First-principles data

MgSn$_2$O$_5$ (Cmcm) was studied in HSE06, on the structure from r2SCAN+rVV10, where its HSE06 electronic dielectric constant equals 3.36.
BaB$_2$Se$_6$ (Cmce) was studied in HSE06, on the structure from r2SCAN+rVV10, where its HSE06 electronic dielectric constant equals 5.63.